HF/trifluoroacetic acid at 120 °C and 5000 Pa / PBE-D3 (remark: the pressure is the additive's, beside 1,000 Pa of HF) / additive-assisted transition-state energy on nitride -0.64 eV / branching fraction of the additive-assisted channel in nitride etching 0.99 / additive-assisted transition-state energy on oxide 0.03 eV / common logarithm of the nitride etching rate in nanometres per minute 2.32 / decimal logarithm of the selectivity in favour of nitride 8.14